First-principles data

LiInP2O7 [P21], (001) surface, ending in half a plane of O over PO, half a plane of O and O
functional: r²SCAN
surface relaxation Δz of the outer O atoms (relative to the slab center, outward positive): -0.04 Å

antiperovskite Y3InC, (1 1 0) face, half a plane of Y termination above YInC
functional: r²SCAN
surface relaxation Δz of the outer Y atoms (relative to the slab center, outward positive): -0.46 Å

zinc pyrovanadate (Zn2V2O7) [P-1], (0 0 1) face, 2 O termination above Zn
functional: r²SCAN
surface relaxation Δz of the outer O atoms (relative to the slab center, outward positive): 0.21 Å

Pd3Sn4 [C2/m], (0 1 0) face, Pd3Sn4 termination above Pd3Sn4
functional: r²SCAN
surface relaxation Δz of the outer Sn atoms (relative to the slab center, outward positive): 0.03 Å

K5AuP2 [P63/mmc], (0001) face, K termination above P
functional: r2SCAN+rVV10
surface relaxation Δz of the outer K atoms (relative to the slab center, outward positive): -0.06 Å

Ti5O2 [C2/c], (3 0 1) face, Ti5O2 termination above Ti5O2
functional: r²SCAN
surface relaxation Δz of the outer O atoms (relative to the slab center, outward positive): -0.01 Å

BaCa2(CO3)2F2 [Cmcm], (1 1 0) face, O termination above C
functional: r²SCAN
surface relaxation Δz of the outer O atoms (relative to the slab center, outward positive): -0.07 Å

NaNpO2(CO3) [Pmn21], (010) surface, ending in NaO2 over O
functional: r²SCAN
surface relaxation Δz of the outer Na atoms (relative to the slab center, outward positive): 0.12 Å
surface relaxation Δz of the outer O atoms (relative to the slab center, outward positive): -0.07 Å

rock salt rubidium fluoride, (2 1 0) face, half a plane of RbF termination above RbF
functional: r²SCAN
surface relaxation Δz of the outer F atoms (relative to the slab center, outward positive): -0.10 Å
surface relaxation Δz of the outer Rb atoms (relative to the slab center, outward positive): -0.03 Å

Ba2SeS [R-3m], (21-34) face, Ba2SeS termination above Ba2SeS
functional: r2SCAN+rVV10
surface relaxation Δz of the outer Ba atoms (relative to the slab center, outward positive): -0.11 Å
surface relaxation Δz of the outer Se atoms (relative to the slab center, outward positive): 0.00 Å
surface relaxation Δz of the outer S atoms (relative to the slab center, outward positive): -0.16 Å

C7H12Li2O11S [P-1], (1 -1 0) face, Li termination above O and H
functional: r2SCAN+rVV10
surface relaxation Δz of the outer Li atoms (relative to the slab center, outward positive): -0.42 Å

ZrIr [Cmcm], (0 2 1) face, ZrIr termination above Zr
functional: r²SCAN
surface relaxation Δz of the outer Zr atoms (relative to the slab center, outward positive): -0.32 Å
surface relaxation Δz of the outer Ir atoms (relative to the slab center, outward positive): -0.18 Å

Ba2Cu2IrO6 [R-3m], (10-11) face, Cu termination above BaO3
functional: r²SCAN
surface relaxation Δz of the outer Cu atoms (relative to the slab center, outward positive): -0.60 Å

Zr2Pt2GaBi [I-42d], (1 0 1) face, half a plane of Pt termination above ZrBi
functional: r²SCAN
surface relaxation Δz of the outer Pt atoms (relative to the slab center, outward positive): -0.33 Å

CaAs3 [P-1], (0 1 0) face, Ca termination above 2 As
functional: r²SCAN
surface relaxation Δz of the outer Ca atoms (relative to the slab center, outward positive): -0.60 Å

MoZn6 [Fm-3m], (110) surface, ending in half a plane of Zn over MoZn2
functional: r²SCAN
surface relaxation Δz of the outer Zn atoms (relative to the slab center, outward positive): -0.14 Å

CuAu-I InAlAs2, (1 1 2) face, As termination above InAl
functional: r2SCAN+rVV10
surface relaxation Δz of the outer As atoms (relative to the slab center, outward positive): 0.26 Å

Sr2RhSbO6 [P21/c], (0 1 0) face, 2 O termination above Sr
functional: r²SCAN
surface relaxation Δz of the outer O atoms (relative to the slab center, outward positive): -0.11 Å

C4H14F2N2O10P2U2 [P-1], (1 0 -2) face, OF termination above 2 H
functional: r2SCAN+rVV10
surface relaxation Δz of the outer F atoms (relative to the slab center, outward positive): -1.06 Å
surface relaxation Δz of the outer O atoms (relative to the slab center, outward positive): -0.15 Å

Y2SiO4(CO3) [P-1], (1 0 0) face, O termination above 2 O
functional: r²SCAN
surface relaxation Δz of the outer O atoms (relative to the slab center, outward positive): -0.21 Å

Zr2SnC MAX phase [P63/mmc], (10-10) surface, ending in Sn (out of Zr2Sn) over 2 Zr (out of Zr2Sn) and 2 C
functional: r²SCAN
surface relaxation Δz of the outer Sn atoms (relative to the slab center, outward positive): 0.01 Å

YbIrIn5 [P4/mmm], (100) surface, ending in half a plane of In over YbIrIn2
functional: r²SCAN
surface relaxation Δz of the outer In atoms (relative to the slab center, outward positive): -0.04 Å

YNiAl2 [Cmcm], (0 1 0) face, Y termination above 2 Al
functional: r²SCAN
surface relaxation Δz of the outer Y atoms (relative to the slab center, outward positive): -0.17 Å

BaVO3 [Pm-3m], (1 0 0) face, half a plane of VO2 termination above BaO
functional: r²SCAN
surface relaxation Δz of the outer V atoms (relative to the slab center, outward positive): -0.01 Å
surface relaxation Δz of the outer O atoms (relative to the slab center, outward positive): 0.16 Å